Task: estimate the r2SCAN+SOC result for CoAlGe (P4/nmm) ((110) biaxial strain, ε = +2%).
Answer: density of states within about 0.2 eV of the Fermi energy 0.338 states/eV per atom, largest local magnetic moment (spin contribution) 0.665 μ_B and maximum on-site orbital magnetic moment (absolute value) 0.026 μ_B

Task: estimate the OFR2 result for Nb<sub>2</sub>Cr (I4/mcm).
Answer: density of states within about 0.2 eV of the Fermi energy 1.254 states/eV per atom